Calculations on B(i) in monoclinic HfO2 (P21/c, no. 14) (μ_tot(q = -2) = 1 μB, μ_tot(q = -3) = 0 μB, q = -2 in a metastable atomic configuration) with DD-r2SCAN + one-dimensional multiphonon theory with HSE06 coupling (remark: one charge is never the lowest (negative U); depends on where the coupling is taken; such values missed their lab check badly, and real capture can be far faster) yield an electron-capture cross section of the -2 charge state at 300 K, direct multiphonon process of 5.3e-20 cm².